Simulation summary

r²SCAN predicts that strontium pyroantimonate weberite has a pressure shift rate of the highest-frequency vibrational mode of 7.6 cm-1/GPa, a mode Grüneisen parameter of the highest-frequency phonon of 1.46, a lowest Grüneisen parameter among modes from 50 cm-1 upward of 0.1 and a modulus of volume elasticity of 149 GPa.
r²SCAN predicts that C14 Laves phase KAu2 [P6_3/mmc, #194] has a pressure shift rate of the highest-frequency vibrational mode of 3.9 cm-1/GPa, a mode Grüneisen parameter of the highest-frequency phonon of 1.50, a lowest Grüneisen parameter among modes from 50 cm-1 upward of 0.4 and a modulus of volume elasticity of 62 GPa.